Crystal, Symmetry, Theory, Formation energy per atom [eV atom⁻¹]
FrS3Sn, "P-1, triclinic", r2SCAN+rVV10, -0.85
LaSn, "Cmmm, orthorhombic", r2SCAN meta-GGA, -0.83
Na2BiS3, P-1, r2SCAN meta-GGA, -0.86
In2NiO8Pu, "C2/m, monoclinic", r2SCAN+U, -1.82
Ga2Si2Y3, "C2/m, monoclinic", r2SCAN meta-GGA, -0.78
Au6GeSr2Zn, "C2/m, monoclinic", r2SCAN meta-GGA, -0.48
AuNiSn2, "Pmmn, orthorhombic", r2SCAN meta-GGA, -0.12
Ce2O6Th, "I4/mmm, tetragonal", r2SCAN meta-GGA, -3.87